DFT results

formula  system  method  remark  mean polar displacement Δ_Ti along a [Å]  mean polar off-centring of titanium along the b axis [Å]  average c-axis polar displacement of titanium atoms [Å]
perovskite BaTiO₃:Y,Al (2 Y_Ba + 2 Al_Ti per 8 f.u.)  one quasi-random cell, stress-free, space group Cm, pseudocubic axes a ≤ b ≤ c  r2SCAN+rVV10  not checked against measurements; includes local shifts around the defects  0.025  0.025  0.131
Er/F co-substituted anatase TiO₂ with 1 Er on the Ti sublattice and 1 F on the O sublattice per 16 f.u.  lowest arrangement found, stress-free, space group Pm, the ideal anatase cell's axes a ≤ b  DFT-PBEsol  not checked against measurements; functionals disagree on whether it's polar; includes local shifts around the defects  0.000  0.007  0.020
anatase TiO₂ co-doped with 1 Al and 1 V on Ti sites per 16 formula units  lowest arrangement found, stress-free, space group Pm, the ideal anatase cell's axes a ≤ b  DFT (LDA)  not checked against measurements; includes local shifts around the defects  0.000  0.005  0.002